According to r2SCAN+rVV10, NaCeTe2 (R-3m) has a main component Vzz of the EFG tensor at Na of -0.011 ×10²¹ V/m², a η of the EFG at Na of 0.02, a size of the Na NMR quadrupolar coupling CQ of 0.028 MHz, a highest zero-field quadrupole resonance frequency of the Na nuclei of 0.014 MHz, a main component Vzz of the EFG tensor at Te of -0.27 ×10²¹ V/m² and a η of the EFG at Te of 0.11. At the r²SCAN level, ScMg2Ru (P4mm) shows a main component Vzz of the EFG tensor at Sc of 2.09 ×10²¹ V/m², a η of the EFG at Sc of 0.00, a size of the Sc NMR quadrupolar coupling CQ of 11.1 MHz, a highest zero-field quadrupole resonance frequency of the Sc nuclei of 2.39 MHz, a main component Vzz of the EFG tensor at Ru of 7.97 ×10²¹ V/m² and a η of the EFG at Ru of 0.00.